[r2SCAN] cubic BAs (F-43m), Ti on B's site, charge -1, 2 unpaired electrons, Ti relaxed off the site, like an interstitial beside a vacancy: off-center displacement of Ti = 1.93 angstrom